DFT (r2SCAN) run on glassy InGaZnO4, Zn atom (bonded to 5 O; to 6 O without the defect; 2.29 Å from the defect) at interstitial H (charge -1; as a hydroxyl; nearest metals Zn at 2.3 Å, Ga at 2.4 Å, Zn at 2.6 Å, Ga at 2.7 Å and Zn at 2.7 Å) (remark: not checked against measurements; a learned potential made the glass; the structure isn't a minimum in HSE06; it may ionize in a larger cell; metals trap two of the electrons, and in HSE06 such forms are almost never as stable as charge +1; includes a lasting rearrangement of the glass; without the cell's charged background, about 0.2 eV higher per unit of positive charge; with the core hole its sign may differ) finished: Zn 1s XPS binding energy shift (initial-state approximation) referenced to the mean of all Zn sites in the defect-free film = -0.11 eV, ΔEB(Zn 1s, initial state) with respect to the same site in the defect-free cell = 0.01 eV